Computed values

Compound, Symmetry, Functional, Calculated smallest valence-to-conduction band separation at the same k-point [eV]
Rb2CoCrSe4, Fddd, HSE, 1.28